evGW0@r2SCAN predicts that CGe2Si5 [#121] (+0.75% [110]/[001] shear strain) has a calculated Eg^dir of 0.910 eV.

optB88-vdW predicts that TiSn3S5Se3 [R3m] (on the lattice of ZrSn3S5Se3) (remark: doubtful: the gap is so narrow that the bands may be crossed or inverted) has a calculated Eg^dir of 0.129 eV.